[PET-MAD-S 1.6+D3(BJ) (machine-learned potential)] orthorhombic SiSe2, Be dopant on a Si site, substitution level 1/12: substitution energy E_sub = 1.7 eV
[DFT-LDA] cubic Zr3Ag (No. 223), Cu dopant on an Ag site, substitution level 1/8 (remark: doubtful: it includes the strain energy of another functional's geometry): substitution energy E_sub = 0.3 eV
[HSE06 hybrid DFT] rhombohedral Ti3TaC2N2 (No. 166), vanadium dopant on a Ta site, substitution level 1/4: substitution energy E_sub = 0.5 eV
[N12] monoclinic Zr5SnSb2 (No. 15), In dopant on a Sn site, substitution level 1/4 (remark: doubtful: it includes the strain energy of another functional's geometry): substitution energy E_sub = 0.7 eV
[HSE06 hybrid DFT] trigonal SrAg4Zn (No. 156), Y dopant on a Sr site, substitution level 1/9: substitution energy E_sub = 0.2 eV
[MACE-MPA-0 (machine-learned potential)] rhombohedral LiIrBi2O6 (No. 146), Ge dopant on a Bi site (site 2 of 2), substitution level 1/6: substitution energy E_sub = -0.2 eV
[DFT (PBEsol)] triclinic Zn7S6Te (No. 1), P dopant on a S site (site 5 of 6), substitution level 1/12 (remark: doubtful: it relaxed to a cell whose proportions differ from the given one's by over 8%): substitution energy E_sub = 1.9 eV
[DFT (PBEsol)] monoclinic Ge7C5 (No. 8), Mn dopant on a Ge site (site 5 of 7), substitution level 1/21 (remark: doubtful): substitution energy E_sub = 0.4 eV
[r²SCAN+rVV10] monoclinic LaNi2O4 (No. 15), K dopant on a La site, substitution level 1/4 (remark: doubtful: it includes the strain energy of another functional's geometry): substitution energy E_sub = 6.5 eV
[r2SCAN meta-GGA] BaP10 (Cmc21), Sb substituting for P (site 6 of 8), 1 in 60: substitution energy E_sub = 0.9 eV
[PET-OMAD-S (machine-learned potential)] monoclinic AgCd2GaS2Se2 (No. 6), Al dopant on a Ga site, substitution level 1/4: substitution energy E_sub = -0.7 eV
[r²SCAN+rVV10] alpha-GeSe (Pnma), Co substituting for Ge, 1 in 16: substitution energy E_sub = 0.8 eV
[HSE06 hybrid DFT] rock-salt SnSe, P dopant on a Sn site, substitution level 1/16 (remark: doubtful: it includes the strain energy of another functional's geometry): substitution energy E_sub = 1.9 eV
[MACE-MPA-0 (machine-learned potential)] Mn2CoGe (F-43m), Ru substituting for Co, 1 in 8: substitution energy E_sub = 0.3 eV
[DFT (PBEsol)] fluorite-type HgF2, In dopant on a Hg site, substitution level 1/16: substitution energy E_sub = -4.0 eV
[DFT (PBEsol)] CuAl2O4 (I41/amd), Sn substituting for Cu, 1 in 4: substitution energy E_sub = -2.2 eV
[PET-OMat-S (machine-learned potential)] triclinic Hf2ZrSn2Se10 (No. 2), S dopant on a Se site (next to 1 Hf and 2 Sn), substitution level 1/20 (remark: doubtful: it includes the strain energy of another functional's geometry): substitution energy E_sub = -0.1 eV
[DFT (PBEsol)] tetragonal BeCd4Te5 (No. 82), As dopant on a Te site (next to 4 Cd), substitution level 1/20: substitution energy E_sub = 1.4 eV
[r2SCAN meta-GGA] orthorhombic YSc4Hf (No. 38), Ta dopant on an Y site, substitution level 1/6: substitution energy E_sub = 0.6 eV
[r²SCAN+D3(BJ)] In5Al3Sb8 (Amm2), Sn substituting for Sb (site 4 of 6), 1 in 16 (remark: doubtful: it includes the strain energy of another functional's geometry): substitution energy E_sub = 1.0 eV
[DFT (PBEsol)] Ba2Cu4GeSb3 (C222), Pb substituting for Sb (4-fold site), 1 in 9: substitution energy E_sub = 0.8 eV
[HSE06 hybrid DFT] mitrofanovite Pt3Te4, N dopant on a Te site (site 2 of 2), substitution level 1/16: substitution energy E_sub = 4.2 eV
[r2SCAN meta-GGA] triclinic Y6SbP2S3 (No. 2), Cl dopant on a S site (site 2 of 2), substitution level 1/9: substitution energy E_sub = 1.3 eV
[HSE06 hybrid DFT] ZrMoN2 (Pnma), C substituting for N (next to 3 Mo and 3 Zr), 1 in 16: substitution energy E_sub = 0.9 eV